Calculated properties

We ran r²SCAN on tetragonal Al8 Cr4 Sc1 (space group No. 139) and found that its Neel temperature is 1600 K and its min. magnon speed is 100 km s⁻¹.